First-principles data

[PBEsol] BaPbHf2O6 (Cm): CBM effective mass = 0.54 m_0
[r2SCAN] Hf3NbCN3 (Immm): electrical resistivity at 300 K = 25.9 uOhm cm
[HSE03] Fr2AgGaF6 (Fm-3m), biaxial ε_∥ = -1.5%, (111) plane: theoretical energy gap = 4.55 eV
[PBEsol] SrCdO2 (R-3m): static dielectric constant = 18.7